DFT results

Within r²SCAN+rVV10, RuZr4 in I4/m is found to have a density of states within about 0.4 eV of the Fermi level of 1.016 states/eV per atom.

Al5Ni2Ti in I4/mmm was studied in r2SCAN, where its density of states within about 0.4 eV of the Fermi level equals 0.306 states/eV per atom.